Simulation summary

* Si adatom on the Si-terminated (001) surface of I4/mmm Pt2Si, most stable termination, unreconstructed: r2SCAN (remark: this method missed its lab check on pure metals' adatoms; this ideal face wouldn't be stable in equilibrium) migration barrier 0.18 eV, activation energy of diffusion, formation plus migration (stoichiometric crystal at 300 °C) 2.17 eV
* gas-phase reaction MeCpH → cyclo[C(CH2)CHCHCHCH] + H2, MeCpH: 1-methylcyclopentadiene: ωB97M(2)//PBE0-D3(BJ) (remark: not checked against measurements) reaction enthalpy at 298 K 124.5 kJ/mol
* indium incorporated at one Si lattice site 6.1 Å beneath the CoSi2(111) surface (Si-terminated): r2SCAN+rVV10 on rescaled rev-vdW-DF2 geometries (remark: the same calculation in rev-vdW-DF2 missed its lab check on pure metals; the thin clean slab is slightly more stable with its upper planes slid) substitution energy (In taken from gaseous InH3 minus 3/2 H2, Si returned to solid Si) 0.08 eV
* initially bare monoclinic HfO2(-111), after adsorbing 0.8 HF per nm², 1.31 nm² cell: r2SCAN+rVV10 (remark: a rebuilt layer, which a real surface needn't reach) mean Bader charge (added F bonded to 2 Hf) -0.78 e, mean F-Hf bond length (added F bonded to 2 Hf) 2.151 Å